Nb4Co3Ni3Al2 [Pm] by r²SCAN => enthalpy of formation -0.28 eV atom⁻¹